{"formula": "NbS2 (niobium(IV) sulfide)", "case": "atomically thin sheet, on the lattice of VS2", "xc": "DFT-LDA", "work function φ [eV]": 6.17}
{"formula": "ordered ReS0.5Se1.5", "case": "atomically thin sheet", "xc": "r²SCAN", "remark": "doubtful", "work function φ [eV]": 4.57}
{"formula": "HfSnSe4 (hafnium tin selenide)", "case": "atomically thin sheet", "xc": "HSE03", "remark": "doubtful: the step to a band edge, which was taken from another method's bands, may not hold here", "work function φ [eV]": 6.24}
{"formula": "NiO (nickelous oxide)", "case": "atomically thin sheet", "xc": "GGA-PBEsol", "work function φ [eV]": 4.97}
{"formula": "ordered SnSe1.5Te0.5", "case": "atomically thin sheet, on the lattice of Pt2Se3Te", "xc": "DFT-LDA", "remark": "doubtful", "work function φ [eV]": 5.32}
{"formula": "NbSSe", "case": "atomically thin sheet", "xc": "GGA-PBE", "remark": "doubtful", "work function φ [eV]": 5.84}
{"formula": "SnHfS2Se2", "case": "atomically thin sheet", "xc": "DFT-LDA", "work function φ [eV]": 6.22}
{"formula": "TaS2 (tantalum disulphide)", "case": "atomically thin sheet, -1.6% biaxial strain in its plane", "xc": "GGA-PBE", "work function φ [eV]": 5.87}
{"formula": "MoReSe4 (molybdenum rhenium selenide)", "case": "atomically thin sheet, +1.5% biaxial strain in its plane", "xc": "PW91", "work function φ [eV]": 4.36}
{"formula": "ordered TiSTe0.75Se0.25", "case": "atomically thin sheet", "xc": "GGA-PBE", "work function φ [eV]": 4.70}
{"formula": "Pb2CrMoTe6 (lead chromium molybdenum telluride)", "case": "atomically thin sheet", "xc": "GGA-PBE", "work function φ [eV]": 4.88}
{"formula": "In2STe2", "case": "atomically thin sheet", "xc": "GGA-PBEsol", "remark": "doubtful", "work function φ [eV]": 5.63}